First-principles data

With PW91, we obtain for Ba2ZrTiO6 [Fm-3m] a max. Γ phonon freq. (computed cell) of 755.1 cm⁻¹.